Computed values

We ran DFT-r2SCAN on Ga₄AgIn₃S₈ (P4/m) and found that its strong-absorption edge at α = 10 × 10⁴ cm⁻¹ is 1.204 eV, its 589 nm reflectivity is 19.74 %, its 589 nm refractive index is 2.459, its 193 nm refractive index is 2.011 and its extinction coefficient k at 193 nm is 1.861.